{"formula": "a free-standing (001) film of 6 cation layers cut from polar orthorhombic (Pca21) HfO2", "case": "polar axis c, with 2 × (O added as a peroxide) on each face per 26 Å² cell, faces named by its polarization as cut", "xc": "r2SCAN+rVV10", "remark": "not checked against measurements; the film left that phase as it relaxed, and what it became depends on the search", "change from the bulk in the spacing between cation layers 3 and 4 (counted from the polarization's positive face) [%]": 4.4}